{"formula": "surface reaction HCl_ads + O_ads → OH_ads + Cl_ads on Mo(321)", "xc": "optB88-vdW//rev-vdW-DF2", "remark": "the same calculation in rev-vdW-DF2 missed its lab check; a lower minimum lies just before the saddle; no saddle was found on the path; the top lies below the separated reactants or products", "energy of the highest point on the proposed path relative to the reactants adsorbed separately [eV]": -0.13}
{"formula": "reaction Ta(CH3NCH2)(N(CH3)2)* → Ta(N(CH3)2)* + CH3NCH2* on Al-terminated Al3Ta(110)", "xc": "RPBE//rev-vdW-DF2", "remark": "a much lower path may exist", "activation energy (Ea) relative to the adsorbed reactant state [eV]": 1.85}
{"formula": "gas-phase dissociative electron attachment e⁻ + GeH2(NMe2) → GeH2 + NMe2⁻", "xc": "r²SCAN-D4//ωB97X-D3(BJ)", "remark": "not checked against measurements", "reaction threshold energy from thermochemistry at 0 K [eV]": 1.75}
{"formula": "α-quartz SiO2(0001) with a geminal silanol density of 9.7 nm⁻²", "case": "C atom (in C12H33HfN4; bonded to 3 H and N; 2.3 Å above the adsorbate-free surface's top heavy atom; one of 2 alike) of reacted Hf(NEtMe)4 (turned into C12H33HfN4 (with H from the slab, on O)), adsorbed at an areal density of 0.70/nm²", "xc": "PBEsol ΔSCF on r²SCAN+rVV10 geometries", "remark": "its lab check passed, but had no case like this; other products may be lower", "C 1s BE (vs. E_vac of the adsorbate-free surface, one-point calibration to experiment) [eV]": 290.75}
{"formula": "SiH2(CH3)2 adsorbed on Cu(111)", "xc": "detailed balance with unit sticking on rev-vdW-DF2", "remark": "this method missed its lab check on binding energies", "lg(k_des/s⁻¹) at T = 200 °C": 10.8, "lg(k_des/s⁻¹) at T = 300 °C": 11.6, "lg(k_des/s⁻¹) at T = 400 °C": 12.2}
{"formula": "Br in place of one W atom 3.1 Å below the Si-terminated tetragonal WSi2(112) surface", "case": "Br relaxes off the site", "xc": "r²SCAN+rVV10 on rescaled rev-vdW-DF2 geometries", "remark": "the same calculation in rev-vdW-DF2 missed its lab check on pure metals; metastable, as a structure with a displaced host atom lies over 1 eV lower; reference state: metastable, as a structure with a displaced host atom lies lower", "impurity segregation energy, E(this site) − E(same site type 5.1 Å deep) [eV]": -1.34}
{"formula": "AlN (wurtzite), Sb content 33.3% of cation sites", "case": "0 GPa, Al32Sb16N48 quasirandom supercell, single configuration, one polar domain", "xc": "r2SCAN", "remark": "not checked against measurements; the gap is narrow, which makes responses unsure; functionals disagree widely", "e33 [C/m²]": 0.69}
{"formula": "isolated slab with 7 metal-atom layers built from bulk P42/nmc ZrO2 in the (110) orientation", "case": "indices in the a, b, c = 3.6, 3.6, 5.2 Å setting, adsorbate-free", "xc": "r²SCAN+rVV10", "remark": "not checked against measurements; it may have no barrier to the lower form; only metastable", "average cation Bader charge in cation layer 1 from the surface (averaged over both surfaces) [e]": 2.61, "average cation Bader charge in cation layer 2 from the surface (averaged over both surfaces) [e]": 2.68, "average cation Bader charge in cation layer 3 from the surface (averaged over both surfaces) [e]": 2.68, "average cation Bader charge in cation layer 4 from the surface (averaged over both surfaces) [e]": 2.68}
{"formula": "cubic TiC", "case": "substitutional Cr impurity at the Ti site (CrTi)", "xc": "PBEsol", "remark": "not checked against measurements", "hydrostatic strain-induced shift in formation energy at ΔV/V = -1.5% [meV]": -104, "hydrostatic strain-induced shift in formation energy at ΔV/V = +1.5% [meV]": 100, "ΔEf at -2% biaxial strain in the (001) plane [meV]": -233, "change in defect formation energy at -1% strain under uniaxial stress along [100] [meV]": -46, "change in defect formation energy at +1% strain under uniaxial stress along [100] [meV]": 40}
{"formula": "aqueous cleavage of the In-O bond of [In(OH)3-OSi(OH)3]⁻ (a cluster model of a silicate of In) by water", "case": "hydrolyzed in pure water, 3 more waters included explicitly", "xc": "B3LYP-D4/C-PCM", "remark": "this method missed its lab check; the metal has fewer neighbors than in many solids, so may react far more easily than its film; the metal may hold too few waters; ωB97M-V's barriers on metals are below measured ones; forms with a further bridge, which can be much lower, were left out", "increase in Gibbs energy at 25 °C across the pair of points setting the barrier in ωB97M-V [kJ mol⁻¹]": 19.4}
{"formula": "gaseous TeCl(OiPr)", "case": "name: chloro(isopropoxo)tellurium", "xc": "B2GP-PLYP-D3(BJ)//ωB97X-D3(BJ)", "remark": "not checked against measurements; the ion is at best metastable", "adiabatic ionization energy (AIE) [eV]": 8.05}
{"formula": "ZrCl4 on fluorinated α-Al2O3(0001) with 15.3 bridging F/nm²", "case": "molecular adsorption, coverage 0.73 nm⁻²", "xc": "r²SCAN+rVV10", "adsorbate charge state from Bader charge analysis (net charge, electron gain negative) [e]": 0.03, "vacuum energy level shift on adsorption [eV]": 0.06}